Calculated properties

[r²SCAN] PdAgZnIn (F-43m), (110) surface, 6.8 Å film: surface energy = 0.86 J/m^2